First-principles data

When ScVO4 (space group Cmcm) is calculated with r2SCAN meta-GGA, the formation enthalpy is -3.1 eV per atom.
We ran r2SCAN meta-GGA on B12 Mg2 Nb3 Y2 (space group R3̄m, rhombohedral) and found that its computed E_gap is 0.0 eV.